Calculations on GaInSe3 [Cmc21, orthorhombic] with rev-vdW-DF2 yield a hole mass (harmonic mean over directions) of 0.579 m_e.
Calculations on TeSO4 [Ima2] with MS2 (remark: doubtful) yield a hole mass (harmonic mean over directions) of 3.960 m_e.